Calculated properties

polar orthorhombic (Pca21) Hf0.5Zr0.5O2 with Gd on 6.25% of the cation sites and compensating vacancies on 1.56% of the O sites, (001) film at +2% biaxial strain, one quasi-random Hf15Zr15Gd2O63 cell, uniform polarization reversal with the polar and spacer layers swapping roles / r2SCAN+rVV10 (remark: not checked against measurements) / energy difference between the reversed and initial states at fixed dopant positions 10.8 meV per formula unit / spontaneous polarisation along c, taken as half the switched charge 40.9 μC cm⁻²
CH3OH* → CH2OH* + H* on Mo(110) already carrying 10.7 × 10¹⁴ O adatoms/cm², in-plane cell area 1.12 nm² / RPBE//rev-vdW-DF2 (remark: the layer has a lower arrangement that the search missed) / reaction barrier measured from the adsorbed reactant 1.36 eV / ETS(covered) − ETS(clean), both relative to the gas phase 0.49 eV
a free-standing (010) film of 6 cation layers cut from polar orthorhombic (Pca21) Hf0.5Zr0.5O2, polar axis c, Hf and Zr in alternate planes, with 1 × (O added as a peroxide) on each face per 27 Å² cell / r2SCAN on r2SCAN+rVV10 geometries (remark: not checked against measurements; the bare film is only metastable) / energy to add oxygen from O2 to the adsorbate-free film as peroxide, per added atom (negative if downhill) 0.084 eV
Ir(111) slab with a p(2×2) array of O adatoms in threefold fcc positions (¼ monolayer), F atom (bonded to Ta; F-Ta 1.88 Å) of intact adsorbed TaF5, at a coverage of 0.98/nm² / r2SCAN ΔSCF on r2SCAN+rVV10 geometries (remark: its lab check passed, but had no case like this; a bond of the surface opens) / F 1s BE (vs. EF, one-point calibration to experiment) 683.51 eV
an In vacancy near the interface of Al2O3 on As-terminated In0.5Ga0.5As(001), 5.4 Å into the In0.5Ga0.5As from interface 2, the lower As-terminated (001) face of In0.5Ga0.5As against Al2O3, at a site bonded to 4 As / HSE06 hybrid DFT (remark: one site in one model; this method missed its lab check) / effective correlation energy U for defect charge q = -1 1.00 eV / effective correlation energy U for defect charge q = -2 -0.35 eV
gaseous CoCl(tmeda), name: chloro(tetramethylethylenediamine)cobalt / binary-encounter-Bethe (BEB) theory on G0W0 levels//ωB97X-D3(BJ) (remark: not checked against measurements) / total ionisation cross section σ_ion for 8 eV electrons 0.545 Å² / total ionisation cross section σ_ion for 10 eV electrons 1.43 Å² / total ionisation cross section σ_ion for 12 eV electrons 2.98 Å² / total ionisation cross section σ_ion for 15 eV electrons 5.73 Å² / total ionisation cross section σ_ion for 20 eV electrons 11.8 Å² / total ionisation cross section σ_ion for 30 eV electrons 21.1 Å²
rutile-structured SnO2 (110) surface without adsorbates, etch step CH2F2(g) → CH2F (on 1 O and 1 Sn) + F (on 1 Sn) (CH2F2 breaking its C-F bond), simulation cell of 1.29 nm² / r2SCAN+rVV10 (remark: sensitive to the slab's thickness; charges from the smooth valence density) / partial charge (Bader) on the reacting tin at the transition state 2.58 e / partial charge (Bader) on the reacting oxygen at the transition state -1.18 e / partial charge (Bader) on the reacting carbon at the transition state 0.83 e / partial charge (Bader) on the reacting fluorine at the transition state -0.67 e
amorphous In-Ga-Zn-O (In:Ga:Zn = 1:4:1), O atom (of those within 4 Å) whose 1s level changes most at an O vacancy (charge +2) / LAK on r2SCAN geometries (remark: such values missed their lab check; a learned potential made the glass; most sites include a lasting rearrangement of the glass) / mean absolute ¹⁷O NQCC (C_Q) of 34 oxygen sites 4.52 MHz / min abs(C_Q) of ¹⁷O over 34 sites 2.03 MHz / upper end of the range of ¹⁷O C_Q magnitudes across 34 sites 7.10 MHz / standard deviation (1σ) of the magnitude of the ¹⁷O quadrupolar coupling constant C_Q over 34 sites 1.24 MHz / mean absolute nuclear quadrupole coupling constant C_Q of oxygen-17 across the 4 sites bonded to 2 gallium and 1 zinc neighbours 5.19 MHz / size of the quadrupole coupling C_Q of ¹⁷O, mean over the 11 sites where it's bonded to 3 Ga 5.17 MHz